## BaSc2Pt2 (I4/mmm), Zr replacing Sc (ZrSc), on 1 of 10 sublattice sites
HSE06 results
remark: doubtful: it includes the strain energy of another functional's geometry
energy of substitution: 0.70 eV

## Sr2TlSbO6 (R-3), Ge replacing Tl (GeTl), on 1 of 4 sublattice sites
GAM results
energy of substitution: -1.62 eV

## Sc3Cu2Ga3 (Cmcm), Hf replacing Sc (HfSc) (next to 4 Cu, 7 Ga and 4 Sc), on 1 of 18 sublattice sites
r2SCAN+SOC results
remark: doubtful: it includes the strain energy of another functional's geometry
energy of substitution: 0.38 eV

## Mn4As6S3 (R3m), P replacing As (PAs) (site 2 of 4), on 1 of 12 sublattice sites
SCAN results
remark: doubtful: it includes the strain energy of another functional's geometry
energy of substitution: -0.29 eV

## TiCoAl (P63/mmc), Zn replacing Al (ZnAl) (site 1 of 2), on 1 of 12 sublattice sites
PBEsol results
energy of substitution: 0.45 eV

## TiMoSi (P31m), Hf substituting for Ti, 1 in 9
PBEsol results
energy of substitution: -0.02 eV

## In3GaAl2Sb6 (P2), Hg replacing In (HgIn) (site 1 of 2), on 1 of 6 sublattice sites
HSE06 results
remark: doubtful: it includes the strain energy of another functional's geometry
energy of substitution: 1.07 eV

## ScRh4 (C2/m), Lu replacing Sc (LuSc), on 1 of 6 sublattice sites
SevenNet-0 (machine-learned potential) results
energy of substitution: 0.12 eV

## TaCoCuAl (F-43m), Rh replacing Co (RhCo), on 1 of 8 sublattice sites
r2SCAN results
energy of substitution: -0.86 eV

## Sr3Rh2Zn (R-3c), Ca replacing Sr (CaSr), on 1 of 12 sublattice sites
r2SCAN results
energy of substitution: -0.07 eV

## La6Bi2AsTe3 (P-1), Ge substituting for Bi, 1 in 6
r2SCAN+SOC results
remark: doubtful: it includes the strain energy of another functional's geometry
energy of substitution: 0.12 eV

## Ru3AuAl4 (Pmmm), Si replacing Al (SiAl) (next to 6 Al and 8 Ru), on 1 of 16 sublattice sites
r2SCAN results
energy of substitution: 0.27 eV

## WMoPtAl9 (P312), Sn replacing Al (SnAl) (site 4 of 4), on 1 of 27 sublattice sites
HSE06 results
remark: doubtful: it includes the strain energy of another functional's geometry
energy of substitution: 1.02 eV

## In4NAs3 (P21), Al replacing In (AlIn) (site 2 of 4), on 1 of 16 sublattice sites
r2SCAN+SOC results
remark: doubtful: it includes the strain energy of another functional's geometry
energy of substitution: -0.65 eV

## KAsS3 (P1), Cl replacing S (ClS) (2-fold site), on 1 of 18 sublattice sites
PBEsol results
energy of substitution: 0.17 eV

## gamma-Ba4Ta2O9 (P63/m), Ir replacing Ta (IrTa), on 1 of 4 sublattice sites
PBEsol results
energy of substitution: 8.41 eV

## MgTiIrGa (F-43m), Ta substituting for Ti, 1 in 16
r2SCAN+rVV10 results
energy of substitution: 1.75 eV

## Sr3CaF8 (I4/mmm), Na replacing Ca (NaCa), on 1 of 4 sublattice sites
N12 results
remark: doubtful: it includes the strain energy of another functional's geometry
energy of substitution: 7.04 eV

## SrSi2-type barium silicide, Y replacing Ba (YBa), on 1 of 8 sublattice sites
LDA results
remark: doubtful: it includes the strain energy of another functional's geometry
energy of substitution: 0.41 eV

## Hf2CSe (R3m), Sn substituting for Hf (site 1 of 2), 1 in 14
HSE06 results
remark: doubtful: it includes the strain energy of another functional's geometry
energy of substitution: 5.40 eV

## Zr5TiN6 (C2/m), Nb replacing Zr (NbZr) (site 1 of 3), on 1 of 15 sublattice sites
PBEsol results
remark: doubtful
energy of substitution: 1.40 eV

## GdCoSi3 (I4mm), Ni replacing Si (NiSi) (5-fold site), on 1 of 15 sublattice sites
r2SCAN results
energy of substitution: -0.03 eV

## Cd2SeTe (P3m1), Zn replacing Cd (ZnCd) (next to 1 Se and 3 Te), on 1 of 16 sublattice sites
BLYP results
remark: doubtful: it includes the strain energy of another functional's geometry
energy of substitution: -0.03 eV

## B1 hafnium monocarbide, Re replacing Hf (ReHf), on 1 of 16 sublattice sites
vdW-DF-C09 results
remark: doubtful: it includes the strain energy of another functional's geometry
energy of substitution: 3.25 eV

## Mg2Sc3Cu (P4/mmm), Li replacing Mg (LiMg), on 1 of 8 sublattice sites
r2SCAN+SOC results
remark: doubtful: it includes the strain energy of another functional's geometry
energy of substitution: 0.55 eV

## D022 niobium trialuminide (I4/mmm), Pt replacing Nb (PtNb), on 1 of 9 sublattice sites
SCAN+rVV10 results
remark: doubtful: it includes the strain energy of another functional's geometry
energy of substitution: 0.08 eV

## Pd7InGe2 (Fmmm), Si replacing Ge (SiGe), on 1 of 6 sublattice sites
PBEsol results
energy of substitution: -0.65 eV

## CuHg2GaTe4 (I-42m), Ag replacing Cu (AgCu), on 1 of 4 sublattice sites
HSE06 results
remark: doubtful: it includes the strain energy of another functional's geometry
energy of substitution: 0.06 eV

## TaPd2 (Immm), Ga replacing Pd (GaPd), on 1 of 18 sublattice sites
PBEsol results
energy of substitution: 0.10 eV

## Pt9AlSn2 (P4/mmm), Co replacing Pt (CoPt) (site 3 of 4), on 1 of 36 sublattice sites
r2SCAN+rVV10 results
remark: doubtful: it includes the strain energy of another functional's geometry
energy of substitution: 0.56 eV

## Cd3ZnSSe3 (Pm), Au replacing Cd (AuCd) (site 1 of 3), on 1 of 12 sublattice sites
MS-B86bl results
remark: doubtful: it includes the strain energy of another functional's geometry
energy of substitution: 2.19 eV

## Ca4PdAg (P4/mcc), Zn replacing Pd (ZnPd), on 1 of 4 sublattice sites
LDA results
remark: doubtful: it includes the strain energy of another functional's geometry
energy of substitution: 1.13 eV